{"compound": "SiH2Cl2 on Ni/Si-terminated NiSi(111) with 1.3 iPr-amd nm⁻² preadsorbed", "system": "1.54 nm² cell, iPr-amd: N,N'-diisopropylacetamidinate", "method": "optB88-vdW//rev-vdW-DF2", "remark": "the same calculation in rev-vdW-DF2 missed its lab check on clean surfaces", "adsorption energy (negative if bound) [eV]": -0.68}
{"compound": "Si", "system": "substitutional Tc atom, net spin 1 μB at charge 0 and 0 μB at charge -1", "method": "HSE06 hybrid DFT", "remark": "from an extrapolated curve; such barriers missed their lab check, and real ones can be far lower", "classical capture barrier from the configuration-coordinate curves (hole capture at charge -1) [eV]": 0.71}